Co (Fm-3m, cubic), Zr_Co, 1/27 substitution by PBEsol+DMFT => largest lasting magnetic moment of any d shell in the paramagnetic regime 0.704 Bohr magnetons, largest equal-time local magnetic moment of any d shell 1.613 Bohr magnetons
Mo2W2S5Te3 (P3m1, trigonal), Bi_Te (site 3 of 3), 1/9 substitution by LDA (remark: doubtful: it includes the strain energy of another functional's geometry) => substitution energy 1.2 eV
Zn4NiPtSc2 (Amm2, orthorhombic) by PET-OMat-S (machine-learned potential) => bulk elastic modulus 100 GPa
BiHgBaRb (F-43m, cubic), (110) surface plane, t_film = 5.9 Å by HSE06 => calculated bandgap energy 1.3 eV